Simulation summary

When the entrance complex for the Ga(CH3CH)(C2H5)2 + H2 abstraction channel of the gas-phase H + Ga(C2H5)3 reaction (S = 1/2) is calculated with PBE0-D3(BJ)//ωB97X-D3(BJ) (remark: not checked against measurements), the enthalpy change from the free reactants at 298 K is -73.7 kJ mol⁻¹. We ran r2SCAN ΔSCF on r2SCAN+rVV10 geometries on a C atom (in C4H12NSi; bonded to N and 3 C) of the adsorbed product of the step N-H* + SiH2(NHtBu)2 → N-SiH2(NHtBu)* + tBuNH2 on NH2/NH-terminated β-Si3N4(0001) with 6.0 NH2 nm⁻² and 6.0 NH nm⁻² (adsorbed at an areal density of 0.67/nm²) (remark: its lab check passed, but had no case like this; the product may have lower forms) and found that its binding energy Eb of the carbon 1s level with respect to the vacuum level of the surface without adsorbates (calibrated to one measured line) is 290.51 eV. We ran HSE06 on manganese substituting for silicon in 4H-silicon carbide (4H polytype, charge -2, spin 5/2, on the hexagonal site of Si, about C3v symmetry, nucleus: C with 3 Si at 1.81 to 1.82 Å and 1 Mn at 2.07 Å, 2.07 Å from the atom with the most spin, mean of 3 alike) and found that its carbon-13 contact hyperfine coupling is -6.05 MHz, its dipolar ¹³C hyperfine coupling constant T (A∥ = a_iso + 2T) is 1.11 MHz, its site spin magnetisation (Voronoi-cell integration) is 0.041 electrons, its local s-channel spin population (PAW-sphere projection) is -0.005 electrons and its l = 1 component of the spin population in the atom's PAW sphere is -0.005 electrons. We ran DD-PBE0 on HSE06 geometries on Al on Ga's site next to interstitial O in InGaZnO4 in P2/m (Ga and Zn ordered in rows, charge +1, spin 1/2, about Cs symmetry, nucleus: O with 1 O at 1.31 Å, 1 Al at 1.95 Å and 1 In at 2.36 Å, part of the defect and with the most spin) (remark: the sign means little, as η is near 1) and found that its ¹⁷O CQ is -13.1 MHz. When the gas-phase dissociative ionization e⁻ + GaMe2(SiH3) → GaMe(SiH3) + CH3⁺ + 2 e⁻ is calculated with ωB97M-V//ωB97X-D3(BJ) (remark: not checked against measurements), the thermodynamic threshold (T = 0 K) is 12.87 eV. We ran ωB97M-V//r2SCAN+rVV10 on the reaction Ga-O-H* + HfCl4 → Ga-O-HfCl3* + HCl (next cycle's ligand exchange; following O-H* + GaMe3 → O-GaMe2* + CH4 and then O-GaMe2* + H2O → O-GaMe(OH)* + CH4 and then O-GaMe(OH)* + H2O → O-Ga(OH)2* + CH4; the grafted Ga is bonded to one O and one OH of the surface) on hydroxylated (101) surface of α-cristobalite SiO2, 4.9 OH nm⁻², all single silanols (in-plane supercell area 1.63 nm²) (remark: not checked against measurements) and found that its adsorption energy prior to reaction, negative for binding is -1.84 eV, its ΔE_rxn from the separated reactants to the separated products is -0.50 eV, its ΔE_rxn from the separated reactants to the separated products, at the most favourable site found is -0.57 eV, its reaction energy excluding product desorption (separated reactants to adsorbed products) is -0.85 eV and its desorption energy E_des (gaseous product) is 0.35 eV. When an unsupported (111) nanosheet comprising 5 cationic layers of orthorhombic Pca21-ZrO2 (polarization along c, H2O adsorbed on both sides, 6 per side per 46 Å² surface cell) is calculated with PBEsol on r2SCAN+rVV10 geometries (remark: not checked against measurements), the total energy of the corresponding bulk phase relative to the bulk m-phase (P21/c) is 52.3 meV per cation. We ran rev-vdW-DF2//r2SCAN+rVV10 on the reaction WCl5 → WCl4* + Cl* at a full inhibitor layer of acetylacetone (enol) (bound by Hacac → C5H7O2* + ½ H2; 3.4 per nm²), less one molecule per cell, on pristine TiN(100) (in-plane cell area 1.78 nm²) (remark: not checked against measurements; its electronic state is in doubt) and found that its reaction energy with the products still adsorbed, referenced to the separated reactants is -3.57 eV. When the reaction CH3CH2CH2* → CH3CH2CH* + H* on Ru/Si-terminated CsCl-type RuSi(110) is calculated with RPBE//rev-vdW-DF2 (remark: not checked against measurements), the ΔE of reaction with adsorbates at infinite separation is 0.54 eV. When interstitial F at the coincidence interface of C54 TiSi2(001) with bcc Ta(110) (interface of 6:15 surface cells with one solute atom in each 1.18 nm², lattices rotated 10.7° relative to each other, Ta strain components 1.6% and 0.2%, shortest cell edge a and longest c) is calculated with r2SCAN (remark: not checked against measurements; an idealized interface, with no sites tried inside the Ta), the segregation energy for the energetically preferred site, interstitial solute in bulk TiSi2 as reference (negative = stable segregation) is -1.92 eV. We ran HSE06 on r2SCAN+rVV10 geometries on aluminum and yttrium co-doped monoclinic ZrO2 (P21/c) on 6.25% and 6.25% of cation sites respectively, with 3.12% of O sites vacant for charge compensation (fully relaxed, single Zr28Al2Y2O62 SQS) (remark: not checked against measurements) and found that its calculated E_gap (counting any defect levels) is 5.09 eV. When the reaction Si2H5* + H* → SiH2* + SiH4(g) (elimination from an adsorbed fragment; the group's SiH3 leaves with the other site's H, and its Si atom bonds to that site) at the two atoms of one dimer (Ge-Si2H5 and Ge-H) on otherwise H-passivated Si(001)-2×1 surface (in-plane supercell area 2.36 nm²) is calculated with HSE06-D3(BJ)//r2SCAN+rVV10 with a CCSD(T) cluster correction (remark: not checked against measurements), the energy change of reaction, final state = separated products is 1.20 eV, the reaction energy to the adsorbed products, before desorption is 0.91 eV and the desorption energy E_des (gaseous product) is 0.29 eV. When SiH2OC(CH3)(CHC(CH3)(O))* → acac* + SiH2* on Mo(110) (acac: acetylacetonate) is calculated with r2SCAN+rVV10//rev-vdW-DF2 (remark: the same calculation in rev-vdW-DF2 missed its lab check), the energy barrier for the surface reaction from the adsorbed initial state is 0.07 eV. We ran ωB97M-V//ωB97X-D3(BJ) on gaseous Rh(NO) (name: nitrosylrhodium) and found that its ground-state multiplicity is 1. We ran r2SCAN on HSE06 geometries on silicon substituting for hafnium in monoclinic hafnium oxide (charge +1, spin 1/2, about C1 symmetry, nucleus: O with 3 Hf at 2.04 to 2.14 Å, 2.71 Å from the atom with the most spin) and found that its ¹⁷O CQ is 0.39 MHz and its site spin magnetisation (Voronoi-cell integration) is 0.039 electrons. We ran vdW-DF2 on N2H4 adsorbed on the clean Si-Co-Si-terminated CoSi2(111) surface (molecular adsorption, coverage 0.91 nm⁻²) (remark: not checked against measurements) and found that its adsorption energy (negative if bound) is -0.79 eV. When a Ga atom (bonded to 4 O; 3.58 Å from the defect) at interstitial H (charge +1; as a hydroxyl; nearest metals Zn at 2.5 Å, Zn at 2.7 Å, Zn at 2.8 Å, In at 2.9 Å and Ga at 3.6 Å) in amorphous In-Ga-Zn-O (In:Ga:Zn = 4:2:3) is calculated with LAK on r2SCAN geometries (remark: such values missed their lab check; a learned potential made the glass), the ⁷¹Ga QCC (C_Q) is 15.9 MHz. When Te-doped m-ZrO2 (P21/c), 6.25 cat% Te (fully relaxed, single Zr30Te2O64 SQS) is calculated with HSE06 (remark: not checked against measurements), the shortest lattice parameter of the pseudocubic cell is 5.170 Å, the intermediate pseudocubic lattice constant is 5.204 Å and the length of the longest pseudocubic cell edge is 5.349 Å. We ran HSE06-D3(BJ)//r2SCAN+rVV10 on the reaction SnCl4 → SnCl3* + Cl* on clean p(2×2)-reconstructed Ge(100) surface with asymmetric dimers (in-plane cell area 1.28 nm²) (remark: not checked against measurements) and found that its reaction energy with the products still adsorbed, referenced to the separated reactants is -2.76 eV. When a freestanding HfO2 membrane with (101) faces and 6 cation layers, derived from the tetragonal P42/nmc polymorph (indexed with a = 3.6 Å, b = 3.6 Å, c = 5.2 Å, no adsorbates, Nd-doped in the first cation layer, 2 Nd on Hf sites and 1 O vacancy per 45 Å² cell) is calculated with one-shot HSE06 on r2SCAN+rVV10 orbitals and geometries (remark: not checked against measurements; the doped film is only metastable; the k-mesh can miss a band edge; 4f levels left out), the ionization potential (IP) at the face nearest the dopants is 7.60 eV, the ionization energy I of the face farther from the dopants is 7.91 eV, the E_vac − E_CBM at the surface near the dopants is 1.85 eV, the electron affinity Eea of the film face away from the dopants is 2.16 eV and the calculated E_gap (counting any surface states) is 5.75 eV. When HNEt2 adsorbed on bare Rh(111) (molecular adsorption, coverage 1.01 nm⁻²) is calculated with r2SCAN+rVV10, the adsorption-induced deformation energy of the surface is 0.09 eV, the ΔE_def of the adsorbate is 0.16 eV, the interaction energy between the distorted adsorbate and distorted surface is -1.93 eV and the nonlocal dispersion component of E_ads is -0.54 eV. When gaseous SiH(OH)3 (name: trihydroxysilane) is calculated with B2GP-PLYP-D3(BJ)//ωB97X-D3(BJ) (remark: not checked against measurements), the vertical ionization energy is 11.90 eV and the adiabatic IP is 10.55 eV. We ran ωB97M-V//r2SCAN+rVV10 on the reaction Al* + 3 F* + 2 Al(CH3)3(g) → Al vacancy + 3 AlF(CH3)2(g) at a top Al atom (originally bonded to 5 F) on (01-12) surface of α-AlF3 at its pentacoordinate site (1.92 nm² slab cell) (remark: r2SCAN+rVV10 missed its lab check on which materials etch) and found that its overall energy of reaction per atom etched is 4.90 eV. When the F-for-O substitution in amorphous In-Ga oxide with 1 In to every 1 Ga is calculated with DD-PBE0 (remark: a learned potential made the glass; not checked against measurements; the sites that gave a value needn't be typical), the standard deviation across sites of the reaction energy ΔE for V_O (q = 0) + ½F2 → filled vacancy (q = +1) at EF = E_CBM is 0.46 eV and the standard deviation across sites of the reaction energy ΔE for V_O (q = +2) + ½F2 → filled vacancy (q = +1) at EF = E_CBM is 0.62 eV. We ran r2SCAN+rVV10 on layered hexagonal (held flat) GaN with Sc on 41.7% of the cation sites (clamped to the wurtzite phase's (0001) plane at +1% biaxial strain, one quasi-random Ga28Sc20N48 cell) and found that its CN_eff(Ga) is 3.3, its mean bond length at Ga sites is 1.911 Å, its CN_eff(Sc) is 4.3, its mean bond length at Sc sites is 2.073 Å, its CN_eff(N) is 3.6 and its mean bond length at N sites is 1.969 Å. We ran r2SCAN+SOC + a Boltzmann size-effect model on anti-NiAs-type rhodium monoboride (orientation-averaged, single crystal, diffuse surface scattering (p = 0)) (remark: not checked against measurements; its bulk resistivity comes from a calculation that missed its lab check) and found that its line resistivity at 295 K (5 nm CD, aspect ratio 1) is 46.1 uOhm cm, its line resistivity at 295 K (10 nm CD, aspect ratio 1) is 27.0 uOhm cm, its line resistivity at 295 K (20 nm CD, aspect ratio 1) is 17.2 uOhm cm and its line resistivity at 295 K (50 nm CD, aspect ratio 1) is 11.3 uOhm cm. We ran r2SCAN+rVV10 on the reaction Si-C + HBr → Si-Br + H-C of one molecule with one Si-C bond in amorphous Si28B24N54C8H10 cell representing SiBCN with 8 at.% H (a single 1.93 Å bond, picked for its low TS energy, between the attacked Si (bound to 3 N, 1 C) and the leaving C (bound to 2 B, 2 Si, angles to the bond 95°, 112°, 129°)) (remark: this method missed its lab check on reaction energies; the glass is a bond-switching model; this glass's gap and easiest reactions may be those of defects) and found that its ΔG_rxn (25 °C, each gas at 1 bar) is 0.23 eV, its ΔG_rxn (400 °C, each gas at 1 bar) is 0.85 eV and its ΔG_rxn (900 °C, each gas at 1 bar) is 1.65 eV. We ran HSE06 on O vacancy with added F near the amorphous SiO2/amorphous InGaZnO4 interface (at a depth of 1.6 Å in amorphous SiO2 from interface 1) (remark: one site in one model; shallow levels aren't counted; includes a wider rearrangement of the stack) and found that its lowest-formation-energy charge state across the whole amorphous InGaZnO4 band gap is 1 e. We ran r2SCAN on zirconium digermanide (ZrGe2) in No. 63 (r2SCAN-relaxed structure, c < a < b) and found that its resistivity–mean free path product for transport along a, constant-λ approximation is 20.8 ×10⁻¹⁶ Ω m², its ρ₀λ product along b (constant mean free path approximation) is 56.4 ×10⁻¹⁶ Ω m², its ρ₀λ product along c (constant mean free path approximation) is 18.5 ×10⁻¹⁶ Ω m² and its resistivity times electron mean free path (same λ for all states, from the directional mean of the conductivity) is 25.0 ×10⁻¹⁶ Ω m². When an O atom (neighbours Zn at 1.96 Å (which has 4 O), Zn at 1.99 Å (4 O), In at 2.15 Å (6 O), In at 2.16 Å (6 O)) in amorphous In-Ga-Zn-O (In:Ga:Zn = 2:1:1) (quenched structure 4 without defects, reorganized into a lower-energy form, spectrum broadened by 1 eV, energy scale aligned using the measured ZnO peak) is calculated with r2SCAN with a full core hole (remark: such values missed their lab check; a learned potential made the glass), the X-ray absorption onset E_onset at the O K edge (0.25 Mb criterion) is 532.04 eV, the normalized first moment of the O K-edge XAS spectrum over 528–548 eV is 538.46 eV, the photon energy of the 1st of 4 absorption maxima at the oxygen K edge is 533.8 eV, the absorption peak position E_peak at the O K edge (peak 2 of 4) is 535.6 eV, the E_peak (O K-edge absorption, peak 3 of 4) is 539.8 eV and the energy of the 4th of 4 peaks in the oxygen K-edge X-ray absorption spectrum is 546.3 eV. We ran scalar-relativistic CCSD(T) on an isolated pair of neutral B and La atoms (lowest electronic state found, spin-unrestricted) (remark: unlike r2SCAN's) and found that its N↑ − N↓ at 0.15 Å separation is 0.00 and its N↑ − N↓ at 2 Å separation is 0.00. We ran HSEsol on lithium substituting for magnesium in periclase (magnesium oxide) (ground-state configuration in each charge state) (remark: not checked against measurements) and found that its relaxation volume in charge state -1 with the Fermi level at the valence band maximum is 0.2 Å³, its Ω_rel for q = -1 with EF at the conduction-band minimum is -10.0 Å³, its change in formation energy per unit tensile biaxial strain in the (001) plane for charge state -1 with the Fermi level at the valence band maximum is -2 meV/% and its formation energy change per unit tensile strain under [110] uniaxial stress, q = -1, EF at the valence band maximum is -1 meV/%.